{"compound": "BiSbTe3", "space_group": "P2/m, monoclinic", "system": "W incorporated on the Sb sublattice (W_Sb), an ordered alloy", "method": "DD-RSH-CAM", "distance from the W atom to its nearest neighbour, Te (charge 0) [Å]": 2.82, "displacement of the W atom from the lattice site (charge 0) [Å]": 0.20}